Computed values

According to SevenNet-l3i5+D3(BJ) (machine-learned potential), Ne (space group P6_3/mmc, hexagonal) has a volume of 19.3 Å³ per atom.

According to DFT (PBEsol), Zr2Nb2Ge3 (space group C2/m) has a formation energy from the elements of -0.50 eV/atom.

According to r2SCAN meta-GGA, Ni2MnSb (space group P4/mmm, tetragonal) (fixed MnNi2As cell) has an average nearest-neighbor distance ⟨dNN⟩ of 2.575 angstrom and a ⟨dNN⟩ (Sb site, 12-fold coordination) of 2.584 angstrom.

At the MACE-MPA-0 (machine-learned potential) level, InB3AsSb3 (space group Amm2, orthorhombic) shows a lowest optical phonon frequency at Γ (imaginary shown as negative) of 56.36 cm-1.

At the rVV10 level, C4H6N2S2Si (space group Pmmn, orthorhombic) shows a volume of 12.9 Å³ per atom.

At the r2SCAN meta-GGA level, Pb2SrTe3 (space group P-3m1, trigonal) shows a C13 of 30.13 GPa, a C33 of 60.13 GPa, a C44 of 35.85 GPa, a Poisson's ratio (Hill) of 0.251, a longitudinal wave speed cL in a polycrystal of 3.233 km s⁻¹ and a polycrystalline transverse sound velocity of 1.863 km s⁻¹.

At the DFT-LDA level, ordered Hf1.5Zr0.5N2O (space group Amm2, orthorhombic) shows a calculated Eg of 1.69 eV.

According to DFT (PBEsol), La2S2Te (space group Immm, orthorhombic) has a formation energy from the elements of -1.95 eV/atom.

At the r2SCAN meta-GGA level, AuK4I2Cl (space group Imma, orthorhombic) shows an effective mass of electrons of 0.77 mₑ.

According to r2SCAN meta-GGA, ordered ZnSe0.5S0.5 (space group P-4m2, tetragonal) has an effective mass of electrons of 0.16 mₑ.

At the AM05 level, Co5NiCu (space group I4mm) (remark: doubtful: it includes the strain energy of another functional's geometry) shows a formation energy from the elements of 0.06 eV/atom.

According to DFT (PBEsol), LuLaO3 (space group P3m1, trigonal) has a total (electronic + ionic) dielectric constant of 21.1. In experiments on LuLaO3 (perovskite, Pnma), the static permittivity is 22 (single crystal).

At the DFT-LDA level, ordered YTa0.75Nb0.25O4 (space group C2, monoclinic) (fixed Sc4Ta3NbO16 cell) shows a calculated direct gap Eg,dir of 3.324 eV.

According to vdW-DF-cx, SnNiIrZr (space group R3m, rhombohedral) (+2.4% axial strain in the [11-20] direction) has a calculated Eg of 0.00 eV.

According to SevenNet-0 (machine-learned potential), HfTi4W5 (space group P4/mmm) (remark: without LO-TO splitting) has a highest Γ-point phonon frequency of 280 cm-1.

According to PET-OMat-S (machine-learned potential), MnGa2S2Se2 (space group P1) has a formation energy from the elements of -0.62 eV/atom.